Calculated properties

HLE16 run on rhombohedral TaAu3SSe3 (R3m) finished: ⟨ε_∞⟩ = 5.576, long-wavelength index of refraction (isotropic average) = 2.361
GGA-PBEsol run on tetragonal Zn2NbZr3 (P4/mmm) finished: average DOS within approximately ±0.2 eV of the Fermi level = 0.882 states/eV per atom, isotropic shear modulus μ (Hill approximation) = 41.65 GPa, Young's modulus E in the Hill approximation = 111.7 GPa, elastic stiffness constant C11 = 152.7 GPa, elastic stiffness constant C12 = 116.3 GPa, elastic stiffness constant C13 = 96.76 GPa